Simulation summary

| compound | theory | remark | d_TS(Ir-C), breaking bond [Å] | length of the forming C-O bond in the transition state [Å] | magnitude of the TS imaginary frequency with the slab atoms held fixed [cm⁻¹] | total net Bader charge of the adsorbed species in the TS geometry [e] | E_ZPE(TS) − E_ZPE(IS) [eV] |
|---|---|---|---|---|---|---|---|
| surface step Ir(CH₂CHCH₂)* + O* → Ir* + CH₂CH(CH₂)O* on an Ir(100) surface | rev-vdW-DF2 | the saddle is only one stage's, and another may be higher; DFT didn't follow the whole path; an earlier saddle may be higher | 2.49 | 2.14 | 304 | -0.76 | -0.04 |